Calculated properties

r²SCAN+rVV10 predicts that LaMgBi2 (space group P4/nmm) has an incompressibility of 50 GPa.

r²SCAN+rVV10 predicts that Hg₅O₂F₅ (space group No. 12) has an incompressibility of 85 GPa.

r2SCAN gives Ho₆WO₁₂ (space group No. 148) an incompressibility of 164 GPa.

r²SCAN+rVV10 gives Y₅Ge₂Bi₂ (space group No. 64) an incompressibility of 65 GPa.